Calculated properties

formula & system & functional & highest normal-mode frequency (harmonic) [cm^-1] \\
\hline
aqueous species VOCl$_2$(OH)$_2$²⁻ & trigonal bipyramidal, doublet & B3LYP-D4/C-PCM with no outer waters & 3768 \\
VO$_2$F(OH)⁻ (aq) & tetrahedral, spin multiplicity 1 & B3LYP-D4/C-PCM with no outer waters & 3773 \\
Cu(C$_2$H$_7$NO)(OH)(H$_2$O)$_2$⁺ (aq) & square pyramidal, doublet, ligand bound by 1 alcohol OH and 1 amine N, protonated at coordinated alcohol O; ligand, in any protonation state: ethanolamine & B3LYP-D4/C-PCM with no outer waters & 3836 \\
aqueous [Sb(NH$_2$OH)(OH)$_3$] complex & seesaw, singlet, ligand bound by 1 amine N, protonated at O on N; ligand, in any protonation state: hydroxylamine & B3LYP-D4/C-PCM with no outer waters & 3777 \\
VCl$_2$(H$_2$O)$_4$⁺ (aq) & triplet state, octahedral geometry & B3LYP-D4/C-PCM with no outer waters & 3800 \\
aqueous [VO2Cl2(OH)]²⁻ & trigonal bipyramidal, singlet & B3LYP-D4/C-PCM with no outer waters & 3765 \\
Hf(C$_2$O$_4$)(OH)$_3$(H$_2$O)⁻ (aq) & distorted octahedral, singlet, ligand bound by 2 carboxyl O; ligand, in any protonation state: oxalate & B3LYP-D4/C-PCM with no outer waters & 3848 \\
In(C$_2$H$_3$O$_2$)(OH)(H$_2$O)$_4$⁺ (aq) & octahedral, singlet, ligand bound by 1 carboxyl O; ligand, in any protonation state: acetate & B3LYP-D4/C-PCM with no outer waters & 3808 \\
CeCl(OH)(H$_2$O)$_6$⁺ (aq) & dodecahedral, doublet & B3LYP-D4/C-PCM with no outer waters & 3838 \\
Ir(OH)$_3$(H$_2$O)$_3$⁺ (aq) & geometry: octahedral, multiplicity: 2 & B3LYP-D4/C-PCM with no outer waters & 3769 \\
aqueous [In(C$_3$H$_6$NO$_3$)(H$_2$O)$_4$]²⁺ ion & octahedral, singlet, ligand bound by 1 amine N and 1 carboxyl O, protonated at alcohol O; ligand, in any protonation state: L-serinate & B3LYP-D4/C-PCM with no outer waters & 3799 \\
aqueous [VOCl2(H2O)3] & distorted octahedral, doublet & B3LYP-D4/C-PCM with no outer waters & 3832 \\
aqueous [Al(HO2)3(H2O)3] & octahedral, singlet, ligand bound by 3 O, protonated at O ×3; ligand, in any protonation state: peroxide & B3LYP-D4/C-PCM with no outer waters & 3793 \\
Si(C$_6$H$_4$NO$_2$)(OH)$_4$⁻ (aq) & octahedral, singlet, ligand bound by 1 carboxyl O and 1 ring N; ligand, in any protonation state: picolinate & B3LYP-D4/C-PCM with no outer waters & 3835 \\
aqueous [Mn(C$_2$H$_8$N$_2$)(H$_2$O)$_4$]²⁺ ion & octahedral, sextet, ligand bound by 2 amine N; ligand, in any protonation state: ethylenediamine & B3LYP-D4/C-PCM with no outer waters & 3834 \\
aqueous [Ga(C2H8N2)(OH)(H2O)3]²⁺ & octahedral, singlet, ligand bound by 2 amine N; ligand, in any protonation state: ethylenediamine & B3LYP-D4/C-PCM with no outer waters & 3816 \\